| formula | system | functional | remark | result |
|---|---|---|---|---|
| clean (0001) facet of Ru | reaction Rh(acac)3 → C15H20O6Rh* + H* (by C-H scission; Rh(acac)3 = tris(acetylacetonato)rhodium) at a full inhibitor layer of aniline (bound by aniline → C6H6N* + ½ H2; 1.9 per nm²), 1.57 nm² cell, gas at 10 Pa | transition-state theory on optB88-vdW//r2SCAN+rVV10 | not checked against measurements; with estimated vibrations | activation energy of the reaction from the adsorbed state, from the local Arrhenius slope at 250 °C 0.66 eV; log10 of the surface reaction rate constant relative to the adsorbed state, k in s⁻¹, T = 250 °C 2.8; log10 of the rate constant of the reverse reaction in s⁻¹ at 250 °C 5.5; log10 of the fraction of impinging molecules that react at 250 °C -5.9 |
| a-HfO$_{2}$ with 6.7 F/nm² | reaction MoO2Cl2 → MoO2Cl* + Cl* (with one of the surface's O pulled off it and onto the Mo in the product's settled form), 1.19 nm² cell | rev-vdW-DF2//r2SCAN+rVV10 | r2SCAN+rVV10 missed its lab check on barriers; one patch of a glass that a learned potential made; the slab has a lower form | ΔE‡ relative to the separated reactants -0.54 eV |
| amorphous SiO$_{2}$ with 4.1 OH per 100 Å² of surface | reaction C2F3O2* + H2O → CF3COOH + OH* at a full inhibitor layer of CF3COOH (bound by CF3COOH + OH* → C2O2F3* + H2O; 3.4 per nm²), 1.45 nm² cell, gas at 10 Pa | transition-state theory on HSE06-D3(BJ)//r2SCAN+rVV10 | r2SCAN+rVV10 missed its lab check on layers' densities and losses; an unconfirmed saddle; one patch of a glass that a learned potential made; the loss may only thin the layer; the slab has a lower form; with estimated vibrations | log10 of net reaction events per site per second at 150 °C, disregarding competing reactions -1.3; log10 of net reaction events per site per second at 250 °C, disregarding competing reactions -0.5; log10 of net reaction events per site per second at 350 °C, disregarding competing reactions 0.2; log10 of net reaction events per site per second at 450 °C, disregarding competing reactions 0.6 |
| amorphous Al$_{2}$O$_{3}$ with 7.2 OH per 100 Å² of surface | reaction O-H* + WCl5 → O-WCl4* + HCl at a full inhibitor layer of acetylacetone (enol) (bound by Hacac + OH* → C5H7O2* + H2O; 3.6 per nm²), less one molecule per cell,, 1.11 nm² cell, gas at 10 Pa | transition-state theory on optB88-vdW//r2SCAN+rVV10 | not checked against measurements; from a constrained structure, not a true saddle; one patch of a glass that a learned potential made; the slab has a lower form; the top may be a constrained point on the way into the layer; with estimated vibrations | log10 of the fraction of impinging molecules that react at 400 °C -0.2 |